clean As-terminated Si(001)-(2×1), neutral N atom on Si's site, 2.36 nm² surface cell by r²SCAN+rVV10 (remark: includes a rearrangement of the surface; the dopant has lost some of that site's bonds) → average N–host bond length, third atomic layer, between dimer rows 1.84 Å